We ran HSE06 on Ag4NiCo [P4/mmm] and found that its net spin moment is 0.6 μ_B/atom. When VTe2 [P-6m2] ((0001)-plane biaxial strain: +2%, cell clamped out of plane) is calculated with SOGGA, the net spin moment is 0.3 μ_B/atom. When L12 Ni3Co [Pm-3m] (+2.4% biaxial strain in the (001) plane, other dimensions held) is calculated with r2SCAN (remark: doubtful: the cells may be in different spin or electronic states, so their differences needn't come from the stated change), the net spin moment is 1.1 μ_B/atom. In the lab, unstrained Ni3Co (Fm-3m) shows a saturation moment per atom of 0.9 μB (extrapolated to 0 K and infinite field, magnetic induction). When CoFBr [P21/m] is calculated with r2SCAN+rVV10, the net spin moment is 1.0 μ_B/atom. When BaCoNiP2 [I-4m2] is calculated with vdW-DF2, the net spin moment is 0.2 μ_B/atom. We ran PBEsol on NiFe2W [P4/mmm] and found that its net spin moment is 0.4 μ_B/atom. When ReTaS3Te [P3m1] is calculated with rVV10 (remark: doubtful), the net spin moment is 0.1 μ_B/atom. We ran WC on PtFe7 [Im-3m] and found that its net spin moment is 2.3 μ_B/atom. We ran LDA on Co3TiB [Pm-3m] (fixed ZrCo3B cell) and found that its net spin moment is 0.0 μ_B/atom. When InNi4Ge3 [Im-3m] (fixed Ni4AlGe3 cell) is calculated with r2SCAN+rVV10, the net spin moment is 0.0 μ_B/atom. When SnFe5 [Cmmm] is calculated with r2SCAN, the net spin moment is 2.2 μ_B/atom. When MnVCo6Si4 [C2/m] (on the lattice of MnVCo6Ga4) is calculated with optB86b-vdW, the net spin moment is 0.8 μ_B/atom. When ErSeF [P4/nmm] is calculated with PBEsol, the net spin moment is 1.0 μ_B/atom. We ran r2SCAN+rVV10 on Fe2NiSn [F-43m] and found that its net spin moment is 1.4 μ_B/atom. We ran r2SCAN on Ga2CrS4 [P-3m1] ((0001) in-plane biaxial strain of +1.5%) and found that its net spin moment is 0.6 μ_B/atom. We ran PBEsol on AgCo2Zr2 [Immm] ((001) in-plane biaxial strain of -1.5%) and found that its net spin moment is 0.0 μ_B/atom.